Computed values

KLiO (Cmce, orthorhombic) | r2SCAN+rVV10 | theoretical band gap 3.32 eV
KCu3Te2 (C2/m, monoclinic) | r2SCAN, of the electrons alone | optical refractive index 2.826
Tl2HgZnS4 (P3m1, trigonal) | r2SCAN+rVV10 | theoretical band gap 0.51 eV
In3PS2 (P3m1, trigonal) | r2SCAN+rVV10 | conduction-band density of states effective mass 0.14 m_e | minimum directional electron effective mass 0.09 m_e | heaviest principal electron mass 0.18 m_e | interband spacing to the next-higher band at the electron band edge 1.39 eV | DOS effective mass md* for holes 0.74 m_e | minimum eigenvalue of the hole effective-mass tensor 0.13 m_e
vanadium(V) oxide (P4/nmm, tetragonal) | r2SCAN+rVV10 | net spin moment 0.00 μB per atom
Tl2TeS2 (Imm2, orthorhombic) | hybrid DFT (HSE06) | theoretical band gap 0.08 eV
Pd2Be (I4/mmm, tetragonal) | DFT (r2SCAN) | electrical resistivity due to phonon scattering at room temperature along the least resistive direction 2.98 micro-ohm cm | ratio of the largest to the smallest principal resistivity 1.64 | Ziman resistivity ρe-ph at T = 77 K (r²SCAN) 0.45 micro-ohm cm | r2SCAN phonon-limited TCR at room temperature 0.387 % per K | r2SCAN Drude scattering time τ at room temperature 28.0 fs | ħω_p (r²SCAN) 7.15 eV
Tl2TeBr6 (P4/mnc) | r2SCAN+rVV10 | ρ_calc 5.79 g/cm3 | formation energy with respect to competing phases -37 meV/atom | cohesive energy 2.47 eV per atom
ordered Ga0.25Al0.75 (Pm-3m, cubic) | PBEsol, at 300 K with vibrations | PBEsol volume at room temperature including vibrational effects 16.79 Å³ per atom
BaMg2Sb2 (P-3m1, trigonal) | r2SCAN+rVV10 | ρ_calc 4.44 g/cm3 | formation energy with respect to competing phases -112 meV/atom | cohesive energy 3.25 eV per atom; vs observed: density 4.47 g/cm³ (Al2CaSi2 type, X-ray density)
ScO(OH)·H2O (P21, monoclinic) | r2SCAN+D4 | V/N 9.3 Å³ per atom
Ca2Tl5Bi (I4/mmm, tetragonal) | DFT (r2SCAN) | width of the hyperbolic energy window 0.00 eV | CIELAB chroma 6 | CIE 1976 lightness (L*) 90 | a* (redness/greenness) -1 | yellowness (b*) 6 | smallest principal plasma frequency ħω_p 4.90 eV